Simulation summary

| Crystal | System | Functional | Remark | Result |
|---|---|---|---|---|
| amorphous SiO2 with 4.1 OH per nm² | etch step (*O)SiF3 + HBr(g) → *OH + SiBrF3(g) (HBr breaking the last Si-O back bond; once the site has reacted with 2 HF), at the Si that starts bonded to F at 1.56, F at 1.57, F at 1.57 and O at 1.60 Å, whose 1.60 Å bond breaks, 1.45 nm² cell | HSE06-D3(BJ)//r2SCAN+rVV10 with a ωB97M-V cluster correction | r2SCAN+rVV10 missed its lab check on barriers; a lower path may exist; one patch of a glass that a learned potential made; one site of one small amorphous model; the surface is metastable, as it has a lower form | activation barrier relative to the adsorbed reactants 1.34 eV; transition-state energy minus the sum of the isolated reactant energies 0.94 eV; E(TS) − E(adsorbed products) 0.79 eV |
| NH2/NH-terminated β-Si3N4(0001) (6.0 NH2/nm², 6.0 NH/nm²) | etch step (*N)2SiF2 + HF(g) + MeOH(g) → (*N)SiF3 + *NH + CH3OH(g) (HF breaking the Si-N back bond, with MeOH as the proton's relay; once the site has reacted with 1 HF; the site also has a dative bond to *NH2), computational cell spanning 1.50 nm² in the surface plane | RPBE//r2SCAN+rVV10 | r2SCAN+rVV10 missed its lab check on barriers; a lower adsorbed state, with the proton already passed, may exist; a lower path may exist | activation barrier relative to the adsorbed reactants 1.75 eV |
| clean Si(001)-(2×1) | reaction NH3(g) → NH2* + H* (dissociative adsorption) at neighbouring atoms of two dimers in one row (bare Si and bare Si), cell cross-section 2.36 nm² parallel to the surface | HSE06-D3(BJ)//r2SCAN+rVV10 | r2SCAN+rVV10 missed its lab check on barriers; the path was followed in a higher electronic state | activation barrier relative to the adsorbed state 1.22 eV; ΔE‡ measured from the infinitely separated reactants -0.43 eV; energy barrier of the reverse step 1.60 eV |
| amorphous Al2O3 with 7.2 OH per nm² | reaction O-H* + HfCl4 → O-HfCl3* + HCl, 1.11 nm² cell | rev-vdW-DF2//r2SCAN+rVV10 | r2SCAN+rVV10 missed its lab check on barriers; includes a surface proton's move; one patch of a glass that a learned potential made; other bonds change too; the saddle may be that of another motion; the slab has a lower form | activation energy from the adsorbed state 0.83 eV |
| otherwise clean silicon(111)-2×2 with adatoms | reaction H* + H* → H2(g) (recombinative desorption) at an adatom and the nearest rest atom (Si-H and Ge-H), cell cross-section 1.54 nm² parallel to the surface | HSE06-D3(BJ)//r2SCAN+rVV10 | r2SCAN+rVV10 missed its lab check on barriers | activation barrier 2.14 eV; reverse activation barrier measured from the adsorbed final state 0.86 eV |
| bare W(110) | reaction benzotriazole → C6H4N3* + H* (by C-H scission), 1.13 nm² cell | rev-vdW-DF2//r2SCAN+rVV10 | r2SCAN+rVV10 missed its lab check on barriers | activation energy from the adsorbed state 0.67 eV; transition-state level, with the zero of energy at the separated reactants -3.07 eV |